Simulation summary

At the r2SCAN+rVV10 level, a surface Al atom (bonded to 4 O, and to O of the adsorbate; 1.6 Å below the adsorbate-free surface's top heavy atom) beside intact adsorbed EtOH on hydroxylated α-Al₂O₃(0001) surface with 5.1 terminal and 5.1 bridging OH groups per nm² (areal coverage of 0.73 per square nanometer) (remark: a bond of the surface opens) shows a min. Al-O bond distance of 1.73 Å, a longest Al–O bond of 1.93 Å and a length of the Al-O bond to the adsorbed species of 1.99 Å.